Computed values

At the r²SCAN+rVV10 level, triclinic Hg$_2$Mo$_3$I$_8$ (P-1) shows an enthalpy of formation of -0.39 eV/atom.